DFT results

Calculations on amorphous Co-B-C (22 at.% B and 10 at.% C, balance Co) with r2SCAN meta-GGA (remark: a learned potential made the glass) yield a harmonic lattice specific heat CV at 500 K of 0.528 kJ/(kg K) and a harmonic lattice specific heat CV at 600 K of 0.540 kJ/(kg K). Calculations on amorphous Hf28Si8.4O45.2N18.4 with r²SCAN+rVV10 (remark: a learned potential made the glass) yield a harmonic lattice specific heat CV at 500 K of 0.347 kJ/(kg K) and a harmonic lattice specific heat CV at 600 K of 0.361 kJ/(kg K). With r²SCAN+rVV10, we obtain for amorphous Si-B-O (cation ratio Si:B = 92:8) (remark: a learned potential made the glass; the cells have voids) a harmonic lattice specific heat CV at 500 K of 0.982 kJ/(kg K) and a harmonic lattice specific heat CV at 600 K of 1.05 kJ/(kg K). With r2SCAN meta-GGA, we obtain for amorphous Co-P-B-Fe (25 at.% P, 12 at.% B and 5 at.% Fe, balance Co) (remark: a learned potential made the glass) a harmonic lattice specific heat CV at 100 K of 0.220 kJ/(kg K), a harmonic lattice specific heat CV at 150 K of 0.325 kJ/(kg K), a harmonic lattice specific heat CV at 200 K of 0.391 kJ/(kg K), a harmonic lattice specific heat CV at 250 K of 0.434 kJ/(kg K), a harmonic lattice specific heat CV at room temperature of 0.461 kJ/(kg K) and a harmonic lattice specific heat CV at 400 K of 0.493 kJ/(kg K). Calculations on amorphous ITO (In:Sn = 71:29) with r²SCAN+rVV10 (remark: a learned potential made the glass) yield a harmonic lattice specific heat CV at 500 K of 0.420 kJ/(kg K) and a harmonic lattice specific heat CV at 600 K of 0.433 kJ/(kg K). Calculations on amorphous Si0.85N0.15:H (20 at.% H, mass density 2.341 g cm⁻³) with r²SCAN+rVV10 (remark: a learned potential made the glass) yield a harmonic lattice specific heat CV at 500 K of 0.962 kJ/(kg K) and a harmonic lattice specific heat CV at 600 K of 1.01 kJ/(kg K). With r²SCAN+rVV10, we obtain for amorphous Se-Ge-S (28 at.% Ge and 10 at.% S, balance Se) (remark: a learned potential made the glass) a harmonic lattice specific heat CV at 500 K of 0.335 kJ/(kg K) and a harmonic lattice specific heat CV at 600 K of 0.338 kJ/(kg K). Calculations on amorphous Fe-B (35 at.% B, balance Fe) with r2SCAN meta-GGA (remark: a learned potential made the glass) yield a harmonic lattice specific heat CV at 500 K of 0.570 kJ/(kg K) and a harmonic lattice specific heat CV at 600 K of 0.584 kJ/(kg K). Calculations on amorphous titanium niobium tantalum oxide (Ti0.51Nb0.32Ta0.17O2.245) with r²SCAN+rVV10 (remark: a learned potential made the glass) yield a harmonic lattice specific heat CV at 500 K of 0.588 kJ/(kg K) and a harmonic lattice specific heat CV at 600 K of 0.610 kJ/(kg K). Calculations on amorphous Co-Fe-P-B (29 at.% Fe, 17 at.% P and 9 at.% B, balance Co) with r2SCAN meta-GGA (remark: a learned potential made the glass) yield a harmonic lattice specific heat CV at 500 K of 0.485 kJ/(kg K) and a harmonic lattice specific heat CV at 600 K of 0.492 kJ/(kg K). With r²SCAN+rVV10, we obtain for amorphous Se-Sb-As-Ge (27 at.% Sb, 17 at.% As and 12 at.% Ge, balance Se) (remark: a learned potential made the glass) a harmonic lattice specific heat CV at 100 K of 0.203 kJ/(kg K), a harmonic lattice specific heat CV at 150 K of 0.238 kJ/(kg K), a harmonic lattice specific heat CV at 200 K of 0.255 kJ/(kg K), a harmonic lattice specific heat CV at 250 K of 0.263 kJ/(kg K), a harmonic lattice specific heat CV at room temperature of 0.268 kJ/(kg K) and a harmonic lattice specific heat CV at 400 K of 0.273 kJ/(kg K). Calculations on amorphous Si22.9Al9.7La6.2O44.7N16.5 with r²SCAN+rVV10 (remark: a learned potential made the glass) yield a harmonic lattice specific heat CV at 100 K of 0.200 kJ/(kg K), a harmonic lattice specific heat CV at 150 K of 0.320 kJ/(kg K), a harmonic lattice specific heat CV at 200 K of 0.422 kJ/(kg K), a harmonic lattice specific heat CV at 250 K of 0.507 kJ/(kg K), a harmonic lattice specific heat CV at room temperature of 0.577 kJ/(kg K) and a harmonic lattice specific heat CV at 400 K of 0.680 kJ/(kg K). Calculations on amorphous Te-Sb-Ge (14 at.% Sb and 13 at.% Ge, balance Te) with r²SCAN+rVV10 (remark: a learned potential made the glass) yield a harmonic lattice specific heat CV at 500 K of 0.207 kJ/(kg K) and a harmonic lattice specific heat CV at 600 K of 0.207 kJ/(kg K). Calculations on amorphous Zr-B-Si (17 at.% B and 9 at.% Si, balance Zr) with r2SCAN meta-GGA (remark: a learned potential made the glass) yield a harmonic lattice specific heat CV at 100 K of 0.199 kJ/(kg K), a harmonic lattice specific heat CV at 150 K of 0.252 kJ/(kg K), a harmonic lattice specific heat CV at 200 K of 0.282 kJ/(kg K), a harmonic lattice specific heat CV at 250 K of 0.301 kJ/(kg K), a harmonic lattice specific heat CV at room temperature of 0.313 kJ/(kg K) and a harmonic lattice specific heat CV at 400 K of 0.326 kJ/(kg K). Calculations on amorphous As-Te-Ge (31 at.% Te and 30 at.% Ge, balance As) with r²SCAN+rVV10 (remark: a learned potential made the glass) yield a harmonic lattice specific heat CV at 100 K of 0.197 kJ/(kg K), a harmonic lattice specific heat CV at 150 K of 0.233 kJ/(kg K), a harmonic lattice specific heat CV at 200 K of 0.250 kJ/(kg K), a harmonic lattice specific heat CV at 250 K of 0.258 kJ/(kg K), a harmonic lattice specific heat CV at room temperature of 0.263 kJ/(kg K) and a harmonic lattice specific heat CV at 400 K of 0.268 kJ/(kg K). Calculations on amorphous As50Sb14Se36 with r²SCAN+rVV10 (remark: a learned potential made the glass) yield a harmonic lattice specific heat CV at 500 K of 0.296 kJ/(kg K) and a harmonic lattice specific heat CV at 600 K of 0.297 kJ/(kg K). With r²SCAN+rVV10, we obtain for amorphous Hf20.8Si17.7O30.8N30.8 (remark: a learned potential made the glass) a harmonic lattice specific heat CV at 500 K of 0.407 kJ/(kg K) and a harmonic lattice specific heat CV at 600 K of 0.428 kJ/(kg K). With r²SCAN+rVV10, we obtain for amorphous Ge-Se-Te-Sb (30 at.% Se, 23 at.% Te and 13 at.% Sb, balance Ge) (remark: a learned potential made the glass) a harmonic lattice specific heat CV at 500 K of 0.263 kJ/(kg K) and a harmonic lattice specific heat CV at 600 K of 0.264 kJ/(kg K). With r²SCAN+rVV10, we obtain for amorphous Ge5Sb2S3 (remark: a learned potential made the glass) a harmonic lattice specific heat CV at 500 K of 0.346 kJ/(kg K) and a harmonic lattice specific heat CV at 600 K of 0.348 kJ/(kg K). With r2SCAN meta-GGA, we obtain for amorphous Cu58.6Zr41.4 (remark: a learned potential made the glass) a harmonic lattice specific heat CV at 500 K of 0.327 kJ/(kg K) and a harmonic lattice specific heat CV at 600 K of 0.329 kJ/(kg K). With r2SCAN meta-GGA, we obtain for amorphous Fe-Co-B-P (28 at.% Co, 26 at.% B and 17 at.% P, balance Fe) (remark: a learned potential made the glass) a harmonic lattice specific heat CV at 100 K of 0.225 kJ/(kg K), a harmonic lattice specific heat CV at 150 K of 0.339 kJ/(kg K), a harmonic lattice specific heat CV at 200 K of 0.415 kJ/(kg K), a harmonic lattice specific heat CV at 250 K of 0.466 kJ/(kg K), a harmonic lattice specific heat CV at room temperature of 0.500 kJ/(kg K) and a harmonic lattice specific heat CV at 400 K of 0.542 kJ/(kg K). With r²SCAN+rVV10, we obtain for amorphous B25Si7.4Al6.7O57.8N3 (remark: a learned potential made the glass) a harmonic lattice specific heat CV at 100 K of 0.308 kJ/(kg K), a harmonic lattice specific heat CV at 150 K of 0.465 kJ/(kg K), a harmonic lattice specific heat CV at 200 K of 0.605 kJ/(kg K), a harmonic lattice specific heat CV at 250 K of 0.728 kJ/(kg K), a harmonic lattice specific heat CV at room temperature of 0.835 kJ/(kg K) and a harmonic lattice specific heat CV at 400 K of 1.01 kJ/(kg K). Calculations on amorphous Ta-Ni (27 at.% Ni, balance Ta) with r2SCAN meta-GGA (remark: a learned potential made the glass; some cells are partly ordered) yield a harmonic lattice specific heat CV at 500 K of 0.166 kJ/(kg K) and a harmonic lattice specific heat CV at 600 K of 0.167 kJ/(kg K). With r²SCAN+rVV10, we obtain for amorphous (Hf0.52Ti0.48)O2 (remark: a learned potential made the glass) a harmonic lattice specific heat CV at 100 K of 0.146 kJ/(kg K), a harmonic lattice specific heat CV at 150 K of 0.226 kJ/(kg K), a harmonic lattice specific heat CV at 200 K of 0.290 kJ/(kg K), a harmonic lattice specific heat CV at 250 K of 0.339 kJ/(kg K), a harmonic lattice specific heat CV at room temperature of 0.375 kJ/(kg K) and a harmonic lattice specific heat CV at 400 K of 0.421 kJ/(kg K).